Simulation summary

| formula | system | functional | remark | size of the quadrupole coupling C_Q of ¹¹⁵In (mean over 7 sites where that is In) [MHz] | size of the quadrupole coupling C_Q of ¹¹⁵In (lowest of 7 sites where that is In) [MHz] | size of the quadrupole coupling C_Q of ¹¹⁵In (highest of 7 sites where that is In) [MHz] | scatter (1σ) of the size of the quadrupole coupling C_Q of ¹¹⁵In (over 7 sites where that is In) [MHz] | size of the quadrupole coupling C_Q of ¹¹⁵In (mean over the 3 sites where it's bonded to 4 O and 1 H) [MHz] | size of the quadrupole coupling C_Q of ¹¹⁵In (mean over the 4 sites where it's bonded to 5 O and 1 H) [MHz] |
|---|---|---|---|---|---|---|---|---|---|
| amorphous 2:1:3 indium-gallium-zinc oxide | nearest metal to an H on metal at an O vacancy holding two H (charge 0) | HSE06 on r2SCAN geometries | such values missed their lab check, which had only other elements; a learned potential made the glass | 245 | 117 | 480 | 120 | 332 | 179 |